Calculated properties

According to r2SCAN with semicore states, an O atom (bonded to 1 In and 2 Zn at 1.96 to 2.06 Å) in low-density a-InGaZnO4 model with ρ = 5.53 g·cm⁻³ (quenched, defect-free, sample ID 5) (remark: such values missed their lab check; a learned potential made the glass; the sign means little, as η is near 1) has a C_Q(¹⁷O) of -5.19 MHz.